Calculated properties

LaGaSnGe (Pmmm)
functional: r2SCAN meta-GGA
C_abs/V of a small sphere in water (400–700 nm): 13 μm²/μm³
C_abs/V of a small sphere in water (700–1350 nm): 2.6 μm²/μm³

CaRh2Si (P63/mmc)
functional: r2SCAN meta-GGA
C_abs/V of a small sphere in water (400–700 nm): 20 μm²/μm³
C_abs/V of a small sphere in water (700–1350 nm): 4.1 μm²/μm³